When the lanthanum aluminum selenide LaAlSe<sub>2</sub> in No. 8 (at 1.5 GPa) is calculated with r²SCAN, the mean atomic volume is 25 Å3/atom. We ran r²SCAN on Li9NO3 in Pm-3m and found that its mean atomic volume is 8 Å3/atom.